| compound | symmetry | case | functional | remark | result |
|---|---|---|---|---|---|
| bare m-HfO2(-111) | - | band of the antisymmetric C-H stretch of CH3 bonded to N (the 3rd highest in wavenumber of 3 such; 2 modes per cell) at the reacting site after the step SiMe2(NMe2)2 → SiMe2(NMe2)* + NMe2*, 1.3 nm² per periodic cell | DFT (PBEsol) | the product may have lower forms | average bond length for the stretching mode 1.115 Å |
| amorphous In-Ga-Zn-O (In:Ga:Zn = 1:2:1) | - | O atom (bonded to 2 In, 1 Ga and 1 Zn; 3.87 Å from the defect) at interstitial H (charge -1; as H on metal; nearest metals Ga at 1.6 Å, Zn at 2.1 Å, In at 2.8 Å, Zn at 3.0 Å and Zn at 3.2 Å) | DFT (r2SCAN) | not checked against measurements; a learned potential made the glass; usually not the lowest form at this charge; without the cell's charged background, about 0.2 eV higher per unit of positive charge; with the core hole its sign may differ | initial-state ΔBE(O 1s) vs. the O mean in the defect-free film 0.14 eV; initial-state O 1s core-level binding energy shift relative to the same atom in the defect-free structure -0.05 eV |
| zinc-blende ZnS | F-43m | fluorine-on-sulfur substitution | hybrid DFT (HSE06) | this method missed its lab check | most positive stable charge state 1 e; lowest stable charge state q -1 e |
| amorphous SiO2 with 4.1 F per nm² | - | ligand transfer F* + Si(CH3)3(NMe2) → NMe2* + SiF(CH3)3, which hands NMe2 to a top Si atom (originally bonded to 3 O and 1 F), 1.45 nm² cell | r2SCAN+rVV10 | one patch of a glass that a learned potential made; the surface is metastable, as it has a lower form | QTAIM charge of the reacting F atom in the transition state -0.89 e; QTAIM charge of the reacting N atom in the transition state -1.54 e |
| Sb diffusion along the (10-11)[1-210] symmetric tilt grain boundary in hcp Ru | - | - | RPBE | the same calculation in r2SCAN missed its lab check | relative energy of substitutional Sb, referenced to the most stable Sb state there 0.00 eV; substitutional antimony–ruthenium vacancy pair energy relative to the most stable antimony state there 1.27 eV |
| HZO | Pc | fluorine–gallium complex (F_O–Ga_Hf), polar orthorhombic phase, Hf and Zr in alternate (001) planes, charge -1, spin 1/2, on the O site with 2 Hf and 1 Zr at a mean 2.11 Å, about C1 symmetry, nucleus: O with 1 Ga at 1.97 Å, 1 Hf at 2.09 Å and 1 Zr at 2.10 Å, 1.97 Å from the atom with the most spin | PBEsol on HSE06 geometries | this charge is never the stable one | isotropic ¹⁷O HFCC -101 MHz; ¹⁷O dipolar hyperfine coupling T (A∥ = a_iso + 2T) -11.4 MHz; e²qQ/h for ¹⁷O -2.78 MHz; site spin magnetisation (Voronoi-cell integration) 0.083 electrons |
| cubic diamond (carbon) | - | beryllium–magnesium complex (Be_C–Mg_C), q = 0, S = 1, approx. C3v | PBEsol on HSE06 geometries | - | total net spin on beryllium atoms 0.01 electrons; total net spin on carbon atoms 1.90 electrons; total net spin on magnesium atoms 0.10 electrons |
| hexagonal lanthana | - | nitrogen–vacancy complex (N_O–V_La), charge +4, at a 4-fold site of O, C1 symmetry, local vibrational mode: the 5th highest of 6, mostly of atoms other than the defect's N | DFT (r2SCAN) | its lab check passed, but had no case like this | ν_harm 728 cm⁻¹; harmonic wavenumber after ¹⁴N → ¹⁵N isotopic substitution at the defect N atom 726 cm⁻¹ |
| reaction Al(acac)Cl* → Al(acac)* + Cl* on Al/Cu-terminated θ-CuAl2(101) | - | acac: acetylacetonate | harmonic transition-state theory on rev-vdW-DF2 | this method missed its lab check on barriers | log10 k_f(200 °C) in s⁻¹ 7.3; log10 k_f(300 °C) in s⁻¹ 8.5; log10 k_f(400 °C) in s⁻¹ 9.4 |
| Rh(cyclo-CCHCHCHCH)* → Rh* + cyclo-CCHCHCHCH* on Rh(100) | - | - | harmonic transition-state theory on rev-vdW-DF2 | this method missed its lab check on barriers; the saddle has no imaginary mode on a rigid slab | common logarithm of the rate constant of the back reaction in s⁻¹ per site, at 300 °C and unit coverages 12.1 |
| amorphous gallium-zinc oxide (1:1 Ga:Zn) | - | Ga atom (bonded to 4 O; 2.86 Å from the defect) at an O vacancy holding two H (charge 0; as two H on metals; the missing O was bonded to 2 Ga and 1 Zn; nearest metals Ga at 1.7 Å, Ga at 2.9 Å, Ga at 3.1 Å, Zn at 3.6 Å and Ga at 3.7 Å) | LAK on r2SCAN geometries | such values missed their lab check; a learned potential made the glass; includes a lasting rearrangement of the glass | ⁷¹Ga quadrupolar coupling constant C_Q 19.4 MHz |
| the gas-phase ligand exchange Sn(N(CH3)2)4 + Al(CH3)3 → Sn(N(CH3)2)3(CH3) + Al(N(CH3)2)(CH3)2 | - | - | transition-state theory with Eckart tunneling on ωB97M-V//ωB97X-D3(BJ) | not checked against measurements; overstated, as the saddle lies below the reactants | decadic logarithm of the reaction rate constant in cm³ per molecule per second at 100 °C in the high-pressure limit -9.6; decadic logarithm of the reaction rate constant in cm³ per molecule per second at 200 °C in the high-pressure limit -10.3; decadic logarithm of the reaction rate constant in cm³ per molecule per second at 300 °C in the high-pressure limit -11.1; decadic logarithm of the reaction rate constant in cm³ per molecule per second at 400 °C in the high-pressure limit -11.7 |
| α-aluminum oxide | R-3c | rhodium interstitial defect, charge-state-specific ground-state geometry | DD-r2SCAN | the supercell may bias an open shell's anisotropy; not checked against measurements | lowest principal value of the force dipole tensor at defect charge q = +2, Fermi level at the top of the valence band (positive when it dilates the crystal) 16.1 eV; second-largest principal value of the elastic dipole tensor P_ij at q = +2 with the Fermi level at the valence band edge (positive sign for expansion) 19.9 eV; elastic dipole tensor, max. principal value (q = +2, E_F at VBM, > 0 for expansion) 46.0 eV |
| Al(acac) adsorbed on Al-terminated Ni2Al3(10-11) | - | acac: acetylacetonate | rev-vdW-DF2 | - | shortest adsorbate-surface Al-Al bond length 2.83 Å; shortest adsorbate-to-substrate O–Al bond distance 1.87 Å; shortest adsorbate-to-substrate C–Al bond distance 2.14 Å; maximum C–C bond distance in the adsorbate 1.52 Å; max. Al-O bond length (adsorbate) 1.94 Å; max. C-O bond length (adsorbate) 1.49 Å |
| monoclinic zirconium dioxide | - | calcium–nitrogen complex (Ca_Zr–N_O), S = 1/2 center of charge +2 and roughly C1 symmetry, on the O site coordinated by 3 Zr at 2.09 Å on average | PBEsol on HSE06 geometries | - | total net spin on calcium atoms 0.00 electrons; total net spin on nitrogen atoms 0.58 electrons; total net spin on oxygen atoms 0.38 electrons; total net spin on zirconium atoms 0.04 electrons |
| amorphous HfO2 layer between (001)-oriented TiN electrodes | - | Hf atom (bonded to 5 O at 2.01 to 2.43 Å and 2 N at 2.12 to 2.50 Å; bonded to the added N; 2.6 Å into the amorphous HfO2 from the electrode's outer plane) at interstitial N (2.2 Å into the amorphous HfO2 from the electrode's outer plane) in a stack | LAK ΔSCF on r2SCAN geometries | atoms' shifts narrowly missed their lab check; one small model of the interface; the stack has a lower, rebuilt form; includes a wider rearrangement of the stack; the oxide's binding energies are probably too high | shift in Hf 4f core-electron binding energy (CEBE) on going from HfF4 gas (vacuum-level zero) to the solid (Fermi-level zero) -8.56 eV |
| cubic Al1 Sc1 | Pm-3m | vacancy-mediated migration of rhenium, Re substituting for Sc together with an Sc vacancy as the initial state, whose lowest-energy solute-vacancy complex places Re on an Al site | optB86b-vdW on r2SCAN geometries | not checked against measurements; activation energies built on it missed their lab check | activation energy for migration in three dimensions 2.09 eV; highest saddle-point energy for solute jumps, relative to the most stable solute–vacancy pair 2.14 eV |
| dimerized Si(100) (2×1) with a single F chemisorbed on every dimer atom | - | one impact of a neutral 50 eV Ar atom, normal incidence, b(F) = 1.28 Å and b(Si) = 1.26 Å, with F 1.5 Å above the top and Si at it, T_s = 0 K, depth counted from the highest atom of the host, positive below | r2SCAN molecular dynamics | one trajectory, not a mean | kinetic energy of the projectile at t = 27.9 fs 30.78 eV; kinetic energy of the projectile at t = 33.6 fs 20.14 eV; kinetic energy of the projectile at t = 34.9 fs 17.05 eV; kinetic energy of the projectile at t = 70.4 fs 2.52 eV; kinetic energy of the projectile at t = 159 fs 1.89 eV; kinetic energy of the projectile at t = 258 fs 2.89 eV |
| amorphous In-Ga-Zn oxide (In:Ga:Zn = 2:1:2) | - | Ga atom (bonded to 5 O at 1.90 to 2.04 Å), defect-free, quenched sample 7 | r2SCAN with semicore states | such values missed their lab check; a learned potential made the glass | ⁷¹Ga quadrupolar coupling constant C_Q 17.8 MHz |
| hexagonal silicon carbide | P63mc | cleavage along the (10-10) plane, B4 structure, cut through a 1.77 Å interplanar gap, each side ending in Si and C atoms | HSE06 on r2SCAN geometries | not checked against measurements | ideal work of separation to form two surfaces relaxed with (1×1) periodicity 5.27 J/m2 |
| reaction Mo((CH3)3CN)2(N(CH3)2)2* → Mo((CH3)3CN)2(CH3NCH2)(N(CH3)2)* + H* on Mo(321) precovered with 7.8 H per nm² | - | slab cell with a surface area of 1.67 nm² | r2SCAN+rVV10//rev-vdW-DF2 | the same calculation in rev-vdW-DF2 missed its lab check on clean surfaces' barriers; the clean surface's value is doubtful | ΔΔE_TS (covered − clean, each vs. gas phase) 0.87 eV |
| bixbyite yttria | - | zirconium–vacancy complex (Zr_Y–V_O), charge 0, spin 1/2, on the Y site with 6 O at a mean 2.28 Å, about C1 symmetry, nucleus: O with 1 Zr at 2.14 Å and 3 Y at 2.24 to 2.30 Å, 2.14 Å from the atom with the most spin | PBEsol on HSE06 geometries | the sign means little, as η is near 1 | e²qQ/h for ¹⁷O -1.22 MHz |
| polar Pca2₁ ZrO2 with cation-site fractions of 6.25% La and 3.12% Mo | - | stress-free boundary conditions, one quasirandom Zr29La2MoO64 simulation cell, whole-cell polarization switching that swaps polar and spacer layers | DFT (PBEsol) | not checked against measurements | ferroelectric switching barrier 26.7 meV per formula unit; energy of the switched state relative to the initial state, with the dopant sites unchanged 3.9 meV per formula unit; spontaneous polarisation along c, taken as half the switched charge 51.6 μC cm⁻² |
| amorphous InGaZnO4 of low density (5.53 g/cm³) | - | O atom (neighbours Ga at 1.78 Å (which has 4 O), In at 1.98 Å (4 O); 3.89 Å from the defect) at an O vacancy (charge +2; the missing O was bonded to 3 In and 1 Zn; nearest metals In at 2.2 Å, In at 2.4 Å, In at 2.8 Å, In at 3.3 Å and Zn at 3.5 Å) | LAK with a full core hole on r2SCAN geometries | such values missed their lab check; a learned potential made the glass; includes a lasting rearrangement of the glass | O K-edge NEXAFS onset shift referenced to the same atom without the defect -1.31 eV; defect-induced shift of the same atom's O K-edge absorption centroid -0.06 eV |